Simulation summary

Task: estimate the r2SCAN meta-GGA result for the point defect Sn_Se in zinc selenide (ZnSe) (neutral, 2 unpaired electrons) (remark: rough, as its electronic state depends on the k-points; rough, as a distortion around the defect is nearly unstable).
Answer: stretching force constant between Sn and Zn (the nearest Zn) 5.6 eV/Å², stretching force constant between Sn and Zn (the 2nd to 3rd nearest Zn) 2.7 eV/Å² and stretching force constant between Sn and Zn (the 4th nearest Zn) 3.0 eV/Å²